Calculated properties

We ran PET-OMat-S (machine-learned potential) on Na2BiSbO6 (R3) (-1% biaxial strain in the (0001) plane) and found that its cell volume per atom is 14 Å^3/atom.